## hydroxylated wurtzite ZnO(0001) (5.6 bridging OH/nm²), reaction Mo(CO)6 → Mo(CO)5* + CO, lateral cell area 1.08 nm², under 10 Pa of gas
transition-state theory on optB88-vdW//r2SCAN+rVV10 results
remark: not checked against measurements; the polar slab has an unscreened field
activation energy from the local Arrhenius slope for gaseous product desorption at 250 °C: 0.20 eV
base-10 logarithm of the product desorption rate constant in s⁻¹ at 250 °C: 12.9

## Cu2O(100) with 5.6 bridging OH per nm² (a model of copper's native oxide), carrying the product of O-H* + Ru(dmpd)2 → O-Ru(dmpd)* + Hdmpd, reaction Ru(dmpd)* + H2 → RuH* + Hdmpd, lateral cell area 1.43 nm², under 10 Pa of gas
transition-state theory on rev-vdW-DF2//r2SCAN+rVV10 results
remark: not checked against measurements; the precursor's own reaction is doubtful; the reference surface relaxed to a lower form
activation energy from the local Arrhenius slope for gaseous product desorption at 250 °C: 2.58 eV
base-10 logarithm of the product desorption rate constant in s⁻¹ at 250 °C: -4.1

## m-ZrO2(-111), hydroxylated with 4.5 μ2-OH per nm², bearing the product of O-H* + MoOF4 → O-MoOF3* + HF, reaction MoOF3* + H2 → MoHOF2* + HF, lateral cell area 1.33 nm², under 10 Pa of gas
transition-state theory on HSE06-D3(BJ)//r2SCAN+rVV10 results
remark: not checked against measurements
activation energy from the local Arrhenius slope for gaseous product desorption at 250 °C: 0.36 eV
base-10 logarithm of the product desorption rate constant in s⁻¹ at 250 °C: 11.8

## a-HfO2 with a surface OH coverage of 6.7 per nm², reaction OH* + BuSH → SBu* + H2O (BuSH = butanethiol), lateral cell area 1.19 nm², under 10 Pa of gas
transition-state theory on rev-vdW-DF2//r2SCAN+rVV10 results
remark: not checked against measurements; one patch of a glass that a learned potential made
activation energy from the local Arrhenius slope for gaseous product desorption at 250 °C: 0.73 eV
base-10 logarithm of the product desorption rate constant in s⁻¹ at 250 °C: 9.5

## bare C54-TiSi2(001), reaction C4H10O3P* + H2O → BuPO3H2 + OH* at a full inhibitor layer of butylphosphonic acid (bound by BuPO3H2 → PC4H10O3* + H*; 3.8 per nm²), 1.57 nm² cell, gas at 10 Pa
transition-state theory on rev-vdW-DF2//r2SCAN+rVV10 results
remark: r2SCAN+rVV10 missed its lab check on layers' densities and losses; the slab has a lower form
activation energy from the local Arrhenius slope for gaseous product desorption at 250 °C: 2.57 eV
base-10 logarithm of the product desorption rate constant in s⁻¹ at 250 °C: -4.0

## NH2/NH-terminated amorphous Si3N4 (4.3 NH2/nm², 4.3 NH/nm²), reaction N-H* + NiCp2 → N-Ni(C5H5)* + CpH (NiCp2 = bis(cyclopentadienyl)nickel), lateral cell area 1.16 nm², under 10 Pa of gas
transition-state theory on optB88-vdW//r2SCAN+rVV10 results
remark: not checked against measurements; its edge-sharing tetrahedra may be unusually reactive; one patch of a glass that a learned potential made; the slab has a lower form
activation energy from the local Arrhenius slope for gaseous product desorption at 250 °C: 0.91 eV
base-10 logarithm of the product desorption rate constant in s⁻¹ at 250 °C: 10.5

## a-SiO2 with a surface OH coverage of 4.1 per nm², reaction C8H11O2Si* + H2O → C8H12O3Si + H* at a full inhibitor layer of trimethoxy(phenyl)silane (bound by SiPh(OMe)3 + H* → SiC8H11O2* + CH4O; 2.1 per nm²), lateral cell area 1.45 nm², under 10 Pa of gas
transition-state theory on optB88-vdW//r2SCAN+rVV10 results
remark: r2SCAN+rVV10 missed its lab check on layers' densities and losses; one patch of a glass that a learned potential made; the slab has a lower form
activation energy from the local Arrhenius slope for gaseous product desorption at 250 °C: 1.13 eV
base-10 logarithm of the product desorption rate constant in s⁻¹ at 250 °C: 8.1

## bare W(110), reaction [C8H17S]* + MoCl5 → Cl* + [C8H17S]MoCl4 at a full inhibitor layer of 1-octanethiol (bound by OctSH → C8H17S* + ½ H2; 6.1 per nm²), 1.48 nm² cell, gas at 10 Pa
transition-state theory on r2SCAN+rVV10 results
remark: not checked against measurements; other bonds change too; the separated products may be too high; with estimated vibrations
activation energy from the local Arrhenius slope for gaseous product desorption at 400 °C: 1.31 eV
base-10 logarithm of the Arrhenius A factor for release of the gaseous product from the surface, in s⁻¹, at 400 °C: 20.8
base-10 logarithm of the product desorption rate constant in s⁻¹ at 400 °C: 11.1

## amorphous Al2O3 with 7.2 F per nm², reaction F* + MoCl5 → Cl* + MoFCl4, 1.11 nm² cell, gas at 10 Pa
transition-state theory on HSE06-D3(BJ)//r2SCAN+rVV10 results
remark: not checked against measurements; one patch of a glass that a learned potential made; other bonds change too; the slab has a lower form; with estimated vibrations
activation energy from the local Arrhenius slope for gaseous product desorption at 250 °C: 2.86 eV
base-10 logarithm of the product desorption rate constant in s⁻¹ at 250 °C: -10.5

## (111)-oriented TiN terminated by a full monolayer of NH instead of the next plane of nitrogen, reaction Ru(tmm)(CO)3 → Ru(tmm)(CO)2* + CO (Ru(tmm)(CO)3 = tricarbonyl(trimethylenemethane)ruthenium), lateral cell area 0.93 nm², under 10 Pa of gas
transition-state theory on rev-vdW-DF2//r2SCAN+rVV10 results
remark: not checked against measurements; a product has no bond to the surface, and might desorb
activation energy from the local Arrhenius slope for gaseous product desorption at 250 °C: 0.09 eV
base-10 logarithm of the product desorption rate constant in s⁻¹ at 250 °C: 13.0

## GaN(0001), with OH on three in four of the top Ga atoms and H2O on the rest, reaction O-H* + MoF6 → O-MoF5* + HF, 1.05 nm² cell, gas at 10 Pa
transition-state theory on optB88-vdW//r2SCAN+rVV10 results
remark: not checked against measurements; the polar slab has an unscreened field; the slab has a lower form
activation energy from the local Arrhenius slope for gaseous product desorption at 250 °C: 0.86 eV
base-10 logarithm of the product desorption rate constant in s⁻¹ at 250 °C: 8.8

## amorphous Ta2O5 with 4.7 OH per nm², reaction Ru(PhEt)(Et-chd) → RuC8H12* + C8H10* (and then C8H10 leaves to the gas; Ru(PhEt)(Et-chd) = (1-ethyl-1,4-cyclohexadiene)(ethylbenzene)ruthenium), 1.27 nm² cell, gas at 10 Pa
transition-state theory on HSE06-D3(BJ)//r2SCAN+rVV10 results
remark: not checked against measurements; one patch of a glass that a learned potential made; the slab has a lower form
activation energy from the local Arrhenius slope for gaseous product desorption at 250 °C: 0.76 eV
base-10 logarithm of the product desorption rate constant in s⁻¹ at 250 °C: 10.0

## disordered RuO2 layer on Ru(0001), with 3.8 OH per nm² (a model of ruthenium's native oxide), carrying the product of MoCl5 → MoCl4* + Cl*, reaction MoCl4* + H2 → MoHCl3* + HCl, lateral cell area 1.57 nm², under 10 Pa of gas
transition-state theory on r2SCAN+rVV10 results
remark: not checked against measurements; one patch of a glass that a learned potential made; the precursor's own reaction is doubtful
activation energy from the local Arrhenius slope for gaseous product desorption at 250 °C: 0.75 eV
base-10 logarithm of the Arrhenius A factor for release of the gaseous product from the surface, in s⁻¹, at 250 °C: 16.2
base-10 logarithm of the product desorption rate constant in s⁻¹ at 250 °C: 8.9

## OH-functionalized 4H-SiC(0001) with one group on each top-layer Si atom, reaction O-H* + Hf(MeCp)2Me(OMe) → O-Hf(MeCp)2(OMe)* + CH4 (Hf(MeCp)2Me(OMe) = methoxo(methyl)bis(methylcyclopentadienyl)hafnium), lateral cell area 0.98 nm², under 10 Pa of gas
transition-state theory on ωB97M-V//r2SCAN+rVV10 results
remark: not checked against measurements; on the hexagonally stacked one of this polytype's two terraces
activation energy from the local Arrhenius slope for gaseous product desorption at 250 °C: 0.10 eV
base-10 logarithm of the product desorption rate constant in s⁻¹ at 250 °C: 12.5

## amorphous MoO3 surface bearing 4.1 OH groups per square nanometer, a model of the native oxide on Mo metal, reaction O-H* + HfCl4 → O-HfCl3* + HCl at a full inhibitor layer of bis(dimethylamino)dimethylsilane (bound by SiMe2(NMe2)2 + H* → SiC4H12N* + C2H7N; 2.0 per nm²), less one molecule per cell,, lateral cell area 1.46 nm², under 10 Pa of gas
transition-state theory on optB88-vdW//r2SCAN+rVV10 results
remark: not checked against measurements; one patch of a glass that a learned potential made; with estimated vibrations
activation energy from the local Arrhenius slope for gaseous product desorption at 250 °C: 0.30 eV
base-10 logarithm of the product desorption rate constant in s⁻¹ at 250 °C: 12.7

## bare Mo(110) slab, reaction [O]* + Mo(CO)6 → [O]Mo(CO)5* + CO at a full inhibitor layer of acetic acid (bound by AcOH → C2H3O* + O* + ½ H2; 3.9 per nm²), lateral cell area 1.54 nm², under 10 Pa of gas
transition-state theory on r2SCAN+rVV10 results
remark: not checked against measurements; with estimated vibrations
activation energy from the local Arrhenius slope for gaseous product desorption at 250 °C: 1.34 eV
base-10 logarithm of the Arrhenius A factor for release of the gaseous product from the surface, in s⁻¹, at 250 °C: 19.0
base-10 logarithm of the product desorption rate constant in s⁻¹ at 250 °C: 6.1

## Si0.5Ge0.5(100) carrying OH on the Si and H on the Ge of each dimer, alternately on either side of the row, reaction O-H* + Hf(NMe2)4 → O-Hf(NMe2)3* + HNMe2 (Hf(NMe2)4 = tetrakis(dimethylamido)hafnium), lateral cell area 1.22 nm², under 10 Pa of gas
transition-state theory on optB88-vdW//r2SCAN+rVV10 results
remark: not checked against measurements; an upper limit; one random arrangement of the alloy
activation energy from the local Arrhenius slope for gaseous product desorption at 250 °C: 0.70 eV
base-10 logarithm of the product desorption rate constant in s⁻¹ at 250 °C: 12.0

## Si(100)-(2×1) surface with one NH2 and one H per dimer and all NH2 groups aligned on one side of the row, reaction N-H* + Hf(MeCp)2Me(OMe) → N-Hf(MeCp)2(OMe)* + CH4 (Hf(MeCp)2Me(OMe) = methoxo(methyl)bis(methylcyclopentadienyl)hafnium), lateral cell area 1.18 nm², under 10 Pa of gas
transition-state theory on ωB97M-V//r2SCAN+rVV10 results
remark: not checked against measurements
activation energy from the local Arrhenius slope for gaseous product desorption at 250 °C: 0.01 eV
base-10 logarithm of the product desorption rate constant in s⁻¹ at 250 °C: 12.6

## wurtzite CoO(0001) with 5.7 bridging OH per nm² (a model of cobalt's native oxide), reaction C3H9OSi* + H2O → C3H10OSi + OH* at a full inhibitor layer of (dimethylamino)trimethylsilane (bound by SiMe3(NMe2) + H* → SiC3H9* + C2H7N; 2.8 per nm²), 1.40 nm² cell, gas at 10 Pa
transition-state theory on HSE06-D3(BJ)//r2SCAN+rVV10 results
remark: r2SCAN+rVV10 missed its lab check on layers' densities and losses
activation energy from the local Arrhenius slope for gaseous product desorption at 250 °C: 1.02 eV
base-10 logarithm of the product desorption rate constant in s⁻¹ at 250 °C: 9.0

## bare Cu(111) slab, reaction C6H5S* + H2 → PhSH + H* at a full inhibitor layer of benzenethiol (bound by PhSH → C6H5S* + ½ H2; 5.4 per nm²), lateral cell area 1.48 nm², under 10 Pa of gas
transition-state theory on rev-vdW-DF2//r2SCAN+rVV10 results
remark: r2SCAN+rVV10 missed its lab check on layers' densities and losses; may be too slow, as its settled product isn't used
activation energy from the local Arrhenius slope for gaseous product desorption at 250 °C: 0.59 eV
base-10 logarithm of the product desorption rate constant in s⁻¹ at 250 °C: 11.8

## (0001)-oriented AlN (uppermost Al sites ¾ NH2, ¼ NH3) with N-bound MoO2Br left by HBr elimination between MoO2Br2 and a surface N-H group, reaction MoO2Br* + H2 → MoHO2* + HBr, lateral cell area 1.00 nm², under 10 Pa of gas
transition-state theory on HSE06-D3(BJ)//r2SCAN+rVV10 results
remark: not checked against measurements; the adsorbed by-product has given its proton to another atom; the polar slab has an unscreened field; the precursor's own reaction is doubtful; with estimated vibrations
activation energy from the local Arrhenius slope for gaseous product desorption at 250 °C: 0.36 eV
base-10 logarithm of the product desorption rate constant in s⁻¹ at 250 °C: 12.2

## amorphous WO3 with 4.1 OH per nm² (a model of tungsten's native oxide), carrying the product of O-H* + Ru(dmbd)(CO)3 → O-Ru(CO)3(dmbd·H)*, reaction Ru(CO)3(dmbd·H)* + H2 → Ru(CO)2(dmbd·H)(H2)* + CO, 1.46 nm² cell, gas at 10 Pa
transition-state theory on r2SCAN+rVV10 results
remark: not checked against measurements; one patch of a glass that a learned potential made; with estimated vibrations
activation energy from the local Arrhenius slope for gaseous product desorption at 250 °C: 0.20 eV
base-10 logarithm of the Arrhenius A factor for release of the gaseous product from the surface, in s⁻¹, at 250 °C: 13.3
base-10 logarithm of the product desorption rate constant in s⁻¹ at 250 °C: 11.4

## a-InGaZnO4 with a surface OH coverage of 6.9 per nm², reaction Ru(dmbd)(CO)3 → Ru(dmbd)(CO)2* + CO (Ru(dmbd)(CO)3 = tricarbonyl(2,3-dimethylbutadiene)ruthenium), lateral cell area 1.16 nm², under 10 Pa of gas
transition-state theory on r2SCAN+rVV10 results
remark: not checked against measurements; one patch of a glass that a learned potential made; the slab has a lower form
activation energy from the local Arrhenius slope for gaseous product desorption at 250 °C: 0.25 eV
base-10 logarithm of the Arrhenius A factor for release of the gaseous product from the surface, in s⁻¹, at 250 °C: 14.8
base-10 logarithm of the product desorption rate constant in s⁻¹ at 250 °C: 12.4

## hydroxylated hexagonal La2O3(0001) (10.0 OH/nm²), reaction C6H6N* + H* → aniline at a full inhibitor layer of aniline (bound by aniline + OH* → C6H6N* + H2O; 3.3 per nm²), in-plane cell area 1.20 nm²
transition-state theory on rev-vdW-DF2//r2SCAN+rVV10 results
remark: r2SCAN+rVV10 missed its lab check on layers' densities and losses; other bonds change too; the slab has a lower form; the surface has many forms, and lower ones may exist
activation energy from the local Arrhenius slope for gaseous product desorption at 250 °C: 0.71 eV
base-10 logarithm of the product desorption rate constant in s⁻¹ at 250 °C: 11.1

## bare Ru(0001) slab, reaction C11H19O2* + H2 → Hthd + H* at a full inhibitor layer of 2,2,6,6-tetramethyl-3,5-heptanedione (enol) (bound by Hthd → C11H19O2* + ½ H2; 1.9 per nm²), lateral cell area 1.57 nm², under 10 Pa of gas
transition-state theory on rev-vdW-DF2//r2SCAN+rVV10 results
remark: r2SCAN+rVV10 missed its lab check on layers' densities and losses
activation energy from the local Arrhenius slope for gaseous product desorption at 250 °C: 1.21 eV
base-10 logarithm of the product desorption rate constant in s⁻¹ at 250 °C: 10.1